Compound  System  Theory  Remark  r(Na_attacked–O_leaving) [angstrom]  Na–O distance (attacked atom to the molecule's O) [angstrom]  O(molecule)–H(transferred) distance [angstrom]  Internuclear distance r from the migrating H to the leaving-group O [angstrom]
amorphous Na2Si2O5  reaction Na-O + H2O → Na-OH + H-O of one molecule with one Na-O bond, at one 2.2 Å bond picked as typical, with the attacked Na bonded to 6 O, and the leaving O to 1 Si and 3 Na at angles of 93°, 103° and 124° to the bond, in the product  r2SCAN+rVV10  a learned potential made the glass; other bonds change too; the attacked bond doesn't fully break  2.27  2.33  3.43  0.98